Computed values

formula	space group	case	theory	remark	result
a-HfO2 with 6.7 surface OH sites per nm²	-	band of the antisymmetric Hf-O stretch of OH bonded to two Hf (mixed with the bend of OH bonded to two Hf; the higher in wavenumber of 2 such; one mode per cell) at the reacting site before the step O-HfCl3* + H2O → O-HfCl2(OH)* + HCl (earlier: HfCl4 binds at O-H and loses Cl as HCl), 1.2 nm² cell	rev-vdW-DF2	such values missed their lab check in r2SCAN+rVV10; one small patch, and a learned potential made the glass; less sure, as it couples to atoms that were held	harmonic vibrational frequency 604 cm⁻¹
a-SiO2 with 4.1 surface OH sites per nm²	-	gain peak (mostly the O-H stretch of hydrogen-bonded OH bonded to Si; the lower in wavenumber of 2 such) in the infrared difference spectrum (after less before, reacting groups only, field normal to the surface, 20 cm-1 line width) of the step O-H* + SiMe3(NC4H8) → O-SiMe2(NC4H8)* + CH4, 1.5 nm² cell	r2SCAN+rVV10	such values missed their lab check in r2SCAN+rVV10; one small patch, and a learned potential made the glass; the product may have lower forms	harmonic vibrational frequency 2306 cm⁻¹
otherwise H-terminated Si(111)	-	band of the scissor of SiH2 bonded to two Si (one mode per cell) at the reacting site after the step Si2H6(g) → Si2H5* + H* (at two neighbouring top atoms (bare Si and bare Si)), 1.2 nm² cell	rev-vdW-DF2	the product may have lower forms	harmonic vibrational frequency 881 cm⁻¹
β-Si3N4(0001) with 6.0 NH2/nm² and 6.0 NH/nm²	-	band of the antisymmetric C-H stretch of CH3 bonded to N (the higher in wavenumber of 2 such; 2 modes per cell) at the reacting site after the step N-Hf(NH2)(NMe2)2* + NH3 → N-Hf(NH2)2(NMe2)* + HNMe2 (earlier: Hf(NMe2)4 binds at N-H and loses NMe2 as HNMe2, then NH3 replaces the grafted group's NMe2 with NH2, releasing HNMe2), 1.5 nm² cell	rev-vdW-DF2	such values missed their lab check in r2SCAN+rVV10; the product may have lower forms	intensity-weighted average harmonic wavenumber 2984 cm⁻¹
clean (110) surface of molybdenum	-	band of the antisymmetric C-H stretch of CH3 bonded to Al (2 modes per cell) at the reacting site after the step AlHMe2 → AlMe2* + H*, 1.1 nm² cell	r2SCAN+rVV10	such values missed their lab check in r2SCAN+rVV10; the product may have lower forms	intensity-weighted average harmonic wavenumber 3093 cm⁻¹; anharmonic vibrational frequency in the Morse approximation 2964 cm⁻¹; harmonic freq. (deuterated, H → D) 2287 cm⁻¹
hydroxylated α-Al2O3(0001), with 15.3 bridging OH per nm²	-	band of the skeletal bend at CH bonded to two C and Ru (2 modes per cell) at the reacting site after the step Ru(chd)(CO)3 → Ru(chd)(CO)2* + CO (chd = 1,3-cyclohexadiene), 1.4 nm² cell	r2SCAN+rVV10	such values missed their lab check in r2SCAN+rVV10; the product may have lower forms	intensity-weighted average harmonic wavenumber 602 cm⁻¹
monoclinic ZrO2	P21/c	C on O's site next to Nb on Zr's site, charge +3, at a 3-fold site of O, C1 symmetry, local vibrational mode: the only one	PBEsol at r2SCAN's lattice	its lab check passed, but had no case like this	harmonic frequency 911 cm⁻¹
Si0.5Ge0.5(100) bearing OH at the Si end and H at the Ge end of each dimer, zigzagging along the dimer row	-	band of the Si-O stretch of OH bonded to Si (mixed with the bend of OH bonded to Si; motion of the slab's own bonds; the lower in wavenumber of 2 such; 3 modes per cell) at the reacting site before the step O-H* + HfCl4 → O-HfCl3* + HCl, 1.2 nm² cell	rev-vdW-DF2	one random arrangement of the alloy	intensity-weighted average harmonic wavenumber 776 cm⁻¹